Computed values

- aqueous-phase scission of the indium–oxygen bond in In(OH)F(H<sub>2</sub>O)-OIn(OH)<sub>2</sub>(H<sub>2</sub>O) (a molecular model for In<sub>2</sub>O<sub>3</sub>) by H<sub>2</sub>O<sub>2</sub> (whose oxygen–oxygen bond stays intact), 3 additional explicit water molecules, 1 M etchant, pathway in which the metal first binds the incoming group: ωB97M-V/C-PCM//B3LYP-D4 (remark: this method missed its lab check; the change with temperature is unreliable; the metal has fewer neighbors than in many solids, so may react far more easily than its film; the metal may hold too few waters; ωB97M-V's barriers on metals are below measured ones; forms with a further bridge, which can be much lower, were left out) common logarithm of the transition-state theory (TST) rate per bond per second in 1 molar etchant at 80 °C 5.2
- interstitial H at the (112)[1-10] symmetric tilt grain boundary in C11b MoSi2, solute concentration per unit boundary area: 2.44 nm⁻²: LAK + Landauer transport (remark: the same calculation in r2SCAN missed its lab check on pure metals' clean boundaries; may not be converged; sensitive to the cell, as the crystal has few channels) change in specific resistance relative to the clean grain boundary -2.7 fΩ m², areal resistance 13.6 fΩ m², average electron reflection coefficient 61.3 %, ballistic Landauer conductance per unit area 0.04494 ×10¹⁵ S/m²
- Pt_2 supported on bare W<sub>2</sub>N(001) with the tetragonal β-Mo<sub>2</sub>N structure, most stable configuration found, no reaction with the surface: PBEsol (remark: the same calculation in r2SCAN+rVV10 missed its lab check; rests on an intact structure that is metastable against reacting with the surface; the program warned about an electronic state; the surface is metastable, as it has a lower form) binding energy per atom relative to free atoms (positive = bound) 6.18 eV
- adlayer of tmeda on Co/Si-terminated CoSi2(110), 1.62 nm² cell, tmeda: tetramethylethylenediamine: RPBE//rev-vdW-DF2 (remark: not checked against measurements) integral adsorption energy per adsorbate at 0.6 nm⁻² (negative if bound) 0.14 eV, integral adsorption energy per adsorbate at 1.2 nm⁻² (negative if bound) 0.37 eV, integral adsorption energy per adsorbate at 1.9 nm⁻² (negative if bound) 0.44 eV, integral adsorption energy per adsorbate at 2.5 nm⁻² (negative if bound) 0.35 eV
- amorphous InGaZnO4 (cooled at 270 K/ps), In atom (bonded to 5 O; 2.80 Å from the defect) at interstitial H (charge -1; as H on metal; nearest metals In at 1.8 Å, In at 2.8 Å, Zn at 3.1 Å, Ga at 3.1 Å and Zn at 3.3 Å): r2SCAN (remark: such values missed their lab check, which had only other elements; a learned potential made the glass; usually not the lowest form at this charge) nuclear quadrupole interaction constant C_Q(¹¹⁵In) -312 MHz, EFG asymmetry parameter η 0.18
- surface reaction N<sub>2</sub>H<sub>4</sub>(ads) + Br(ads) → NH<sub>2</sub>NH(ads) + HBr(ads) on Mo(110) bearing 3.6 preadsorbed Br per nm², supercell area of 1.12 nm²: rev-vdW-DF2 (remark: this method missed its lab check on clean surfaces' barriers) energy barrier measured from the isolated adsorbed reactants 2.05 eV, reverse barrier referenced to the products adsorbed separately 0.74 eV
- sulfur at the Σ5 (210)[001] symmetric tilt grain boundary in fcc silver, 0.75 nm² per solute atom: r2SCAN (remark: not checked against measurements) E(solute at its most stable site on either fracture surface) − E(solute on a substitutional site in bulk Ag) -1.40 eV
- amorphous Al2O3 with 7.2 OH per nm², reaction [C4H10O3P]* + Mo(cht)(CO)3 → [C4H10O3P]Mo(cht)(CO)2* + CO (Mo(cht)(CO)3 = tricarbonyl(cycloheptatriene)molybdenum) at a full inhibitor layer of butylphosphonic acid (bound by BuPO3H2 + OH* → PC4H10O3* + H2O; 5.4 per nm²), less one molecule per cell,, 1.11 nm² cell: r2SCAN+rVV10 (remark: an unconfirmed saddle; one patch of a glass that a learned potential made; the reference layer relaxed to a lower form; the slab has a lower form) Bader partial charge on the reacting O atom in the transition-state structure -1.41 e, Bader partial charge on the reacting Mo atom in the transition-state structure 1.37 e, Bader partial charge on the reacting C atom in the transition-state structure 1.03 e